r2SCAN+D3(BJ) predicts that GaInSSe₂ (R3m) has an average volume per atom of 24.4 Å3/atom.
GGA-PBEsol predicts that InAlOs₂O₈ (P-1) (remark: doubtful) has an average volume per atom of 10.8 Å3/atom.
r²SCAN predicts that Al₂LuLaO₆ (P4/mmm) has an average volume per atom of 10.3 Å3/atom.
PET-OMAD-S (machine-learned potential) gives PdRb₂SSe (Imm2) an average volume per atom of 27.1 Å3/atom.